DFT results

formula	system	functional	remark	result
h-BN monolayer, free-standing, with a 21.8° tilt grain boundary of 5- and 7-membered rings with like-atom N-N bonds, and one Ru atom	binding site reached from above the sheet	r2SCAN+rVV10	this method missed its lab check	out-of-plane position relative to the sheet centre plane 1.80 Å
Ru/1T-SnS2 monolayer with one upper-face S monovacancy (one Ru atom, no substrate)	at the saddle point for penetration through the sheet	r2SCAN+rVV10	-	out-of-plane position relative to the sheet centre plane 0.57 Å; Bader partial charge of ruthenium 0.01 e; Hirshfeld spin moment of Ru 0.00 Bohr magnetons; total magnetic moment 0 Bohr magnetons; shortest Ru-S distance 2.21 Å; shortest Ru-Sn distance 2.51 Å